Computed values

Q: What does embedded-cluster CASCI(3,5) on r2SCAN orbitals give for Cs2NaInCl6:Cr³⁺?
A: The E(²E) is 1.727 eV, the ⁴T_2 absorption is 1.355 eV and the emission energy E$_{em}$ is 1.020 eV.

Q: What does r2SCAN+rVV10 give for KAcTe$_{2}$ (space group R$\bar{3}$m, #166)?
A: The ρ is 5.30 g/cm3, the formation energy with respect to competing phases is -109 meV/atom and the atomization energy per atom is 4.19 eV atom⁻¹.